First-principles data

According to DFT (r2SCAN), ordered Hf₀.₂₅Ti₀.₇₅Fe (P4/mmm) has a states at the Fermi level of 0.18 per eV per atom.
At the DFT (r2SCAN) level, Pd₈Cu₂Au₃ (P2/m) shows a states at the Fermi level per eV per atom of its element (Pd 4d) of 1.27, a states at the Fermi level per eV per atom of its element (Cu 3d) of 0.63 and a states at the Fermi level per eV per atom of its element (Au 5d) of 0.26.
At the r2SCAN+rVV10 shifted to the HSE06 gap level, KCdGeBr₅ (C2/c) shows an onset of direct absorption at 1 per μm of 3.14 eV, a theoretical onset above band gap of 0.18 eV, an onset of direct absorption at 10 per μm of 3.32 eV, a direct absorption at 589 nm of 0.00 per μm and an efficiency of an ideal solar cell 0.5 μm thick by direct absorption of 2.9 %.
According to r2SCAN+rVV10, Sr3In4Bi4 (Immm) has a field gradient Vzz (In) of 5.50 ×10²¹ V/m², a field gradient's asymmetry (In) of 0.91, a quadrupole coupling size (In) of 103 MHz and a highest NQR line (In) of 15.9 MHz.